Simulation summary

hybrid DFT (HSE06) predicts that Zn substituting for Al in AlN (charge +1, spin 1, about Cs symmetry, nucleus: N with 3 Al at 1.86 to 1.91 Å and 1 Zn at 1.92 Å, 3.27 Å from the atom with the most spin, mean of 2 alike) has an isotropic ¹⁴N hyperfine coupling a of 2.25 MHz, an axial ¹⁴N hyperfine coupling b (A∥ = a + 2b) of 3.78 MHz, a quadrupole coupling eQVzz/h of ¹⁴N of 1.76 MHz, a field-gradient asymmetry η of 0.19, a net spin on the atom (in its Voronoi cell) of 0.175 electrons and a net s spin on the atom (in its PAW sphere) of 0.004 electrons.